## reaction Ru(cymene)(chd)* + O* → Ru(cyclo[C(C(CH3)2)CHCHC(CH3)CHCH])(chd)* + OH* on Ru(0001), chd: 1,3-cyclohexadiene, cymene: p-cymene
rev-vdW-DF2 results
C-H distance in the transition state (breaking bond): 1.49 Å
H-O distance in the transition state (forming bond): 1.35 Å
magnitude of the transition state's imaginary frequency (rigid slab): 1473 cm-1
net Bader charge on the adsorbate in the transition state: -0.87 e
zero-point correction to the forward barrier: -0.15 eV

## reaction Mo(N(CH3)2)4* → Mo(CH3NCH2)(N(CH3)2)3* + H* on Mo(110) precovered with 11.4 H per nm², lateral cell area: 1.75 nm²
rev-vdW-DF2 results
C-H distance in the transition state (breaking bond): 1.52 Å
magnitude of the transition state's imaginary frequency (rigid slab): 713 cm-1
net Bader charge on the adsorbate in the transition state: -0.76 e
zero-point correction to the forward barrier: -0.17 eV